[PBEsol] Hf2TlC (P6_3/mmc, hexagonal), silver on the thallium site, 1 of 8 replaced: density of states within about 0.4 eV of the Fermi energy = 0.376 states/eV per atom
[PBEsol] Ru3Co2 (P-3m1), (10-10) surface, 4.6 Å film: net spin moment = 0.56 μB per atom
[B3LYP] ordered Cd0.5Hg0.5Te (P3m1, trigonal), neutral antisite cadmium on the tellurium sublattice (site 6 of 6), 36-atom host supercell (remark: doubtful): calculated largest energy gap near the Fermi level = 0.286 eV, calculated occupied-unoccupied gap = 0.286 eV, net spin magnetization integrated over the cell = 0.000 μ_B
[PBEsol] Hf2TaSSe5, niobium on the tantalum site in a sheet, 1 of 5 replaced (remark: doubtful: the cells may differ in a second way, such as a distortion that only some of them made, so their differences needn't come from the stated change): substitution energy E_sub = -0.16 eV
[HSE06] Ti4InSnC2 (P-6m2), (11-20) surface, 6.2 Å film: work function = 3.57 eV
[r²SCAN] Pd8AuSn2 (Immm): average volume per atom = 16.6 Å³ per atom
[HSE06] Ca5LaAg4Ga2 (Cmmm, orthorhombic), near configuration: density of states within about 0.4 eV of the Fermi energy = 0.559 states/eV per atom
[r2SCAN0] lanthanum yttrium sulfide (P2_1/m, monoclinic), arsenic on the sulfur site (5-fold site), 1 of 24 replaced: calculated largest energy gap near the Fermi level = 2.247 eV, calculated occupied-unoccupied gap = 2.247 eV, net spin magnetization integrated over the cell = 1 μ_B, highest spin moment of any atom = 0.509 μ_B
[HSE06] Al7GeC4O4 (C2/m, monoclinic), two widely spaced dopants (remark: doubtful: it includes the strain energy of another functional's geometry): pair interaction energy (negative = attractive) = -1.329 eV
[r²SCAN] ordered In0.375Ga0.5Al0.125As (Amm2, orthorhombic), neutral gallium vacancy, 32 atoms per supercell, pure elements as reference: E_f = 3.58 eV
[PET-MAD-S 1.6 (machine-learned potential)] TiVSn (I4/mmm, tetragonal), (001) slab, 21.4-Å-thick slab: surface energy = 1.16 J/m^2
[r2SCAN-L] InAlGa3BP6 (Cm) (remark: doubtful: it includes the strain energy of another functional's geometry): heat of formation = -0.35 eV per atom
[r²SCAN] Ba2MgAl2As4 (P-1, triclinic): lattice constant a = 4.058 angstrom, cell length b = 7.593 angstrom, unit-cell parameter c = 8.199 angstrom
[PET-OMat-S (machine-learned potential)] V3CrMn (C2/c), Re substituting for Mn, 1 in 6: substitution energy E_sub = -0.10 eV
[HSE06] Ni2Sn (P6_3/mmc, hexagonal), (11-20) slab, 8.5-Å-thick slab (remark: doubtful: it includes the strain energy of another functional's geometry): surface energy = 1.41 J/m^2
[HSE06] BaCuSe2 (P4/nmm, tetragonal), (001) slab, 9.4-Å-thick slab (remark: doubtful: it includes the strain energy of another functional's geometry): surface energy = 0.25 J/m^2